formula & case & method & remark & log10 of the probability of reaction per impinging gas molecule at 300 °C, provided the layer does not block it \\
\hline
Ru(acac)3* → Ru(CH3C(O)CHC(CH2)O)(acac)2* + H* step on ruthenium (10-15) bearing 4.1 adsorbed CH3 per nm² & 1.69 nm² cell, acac: acetylacetonate & harmonic transition-state theory on optB88-vdW//rev-vdW-DF2 & the same calculation in rev-vdW-DF2 missed its lab check on clean surfaces' barriers; any barrier to entering the layer is left out; may be too fast, as any rise to the separated fragments isn't counted & 0.0 \\